Calculations on the silicon (111) surface strained by +2.5% with hydrogen on two-thirds of its sites and iodine on the rest with GGA-PBEsol yield a ΔE<sub>graft</sub> of -0.264 eV per site.

Calculations on Br/Ge(111) at +1% strain with LDA yield a ΔE<sub>graft</sub> of -0.652 eV per site.

Calculations on ⅓ CN + ⅓ F + ⅓ P on the C face of 3C-SiC(111) at −1.5% strain with GGA-PBEsol yield a ΔE<sub>graft</sub> of 0.617 eV per site.

With GGA-PBEsol, we obtain for ⅔ F + ⅓ H on diamond (111) at −2% strain a ΔE<sub>graft</sub> of 0.708 eV per site.

With GGA-PBEsol, we obtain for (111)-oriented silicon with a mixed monolayer (⅓ NC, ⅔ Cl) under an applied strain of −1% a ΔE<sub>graft</sub> of -0.519 eV per site.

With GGA-PBEsol, we obtain for CH3 on Si(111) at −2.5% strain a ΔE<sub>graft</sub> of 0.386 eV per site.

Calculations on CN-terminated Si-face 3C-SiC(111) under −1% strain with GGA-PBEsol yield a ΔE<sub>graft</sub> of 0.352 eV per site.

Calculations on Br on the Si face of 3C-SiC(111) at −2% strain with LDA yield a ΔE<sub>graft</sub> of 0.195 eV per site.